Calculated properties

## α-quartz silica [P3221, #154], C-K pair (C_O–K_i), charge +1, spin 1, about C1 symmetry, nucleus: Si with 3 O at 1.61 to 1.63 Å and 1 C at 1.82 Å, 1.82 Å from the atom with the most spin
r2SCAN on HSE06 geometries results
remark: the isotropic part lacks core polarization
Fermi-contact hyperfine coupling a for silicon-29: 38.5 MHz
²⁹Si dipolar hyperfine coupling T (A∥ = a_iso + 2T): 1.84 MHz

## zinc blende Si0.5Ge0.5, Fe atom occupying a Si lattice site, an ordered alloy, charge 0, spin 2, about C3v symmetry, nucleus: Si with 4 Ge at 2.40 to 2.42 Å, 3.92 Å from the atom with the most spin, mean of 3 alike
PBEsol on HSE06 geometries results
remark: not a gapped ground state in this method; the isotropic part lacks core polarization
Fermi-contact hyperfine coupling a for silicon-29: -4.82 MHz
²⁹Si dipolar hyperfine coupling T (A∥ = a_iso + 2T): -0.82 MHz